DFT results

We ran r2SCAN+rVV10 on EtSH adsorbed on α-cristobalite SiO2(101) with 4.9 OCH3 per nm² (coverage 0.61 per nm², intact) (remark: distant slab atoms move, so it may depend on the cell's size; at best metastable, as a reacted form is lower in r2SCAN+rVV10) and found that its shortest adsorbate-surface S(ads)···O(surf) contact (non-bonded) is 3.11 angstrom.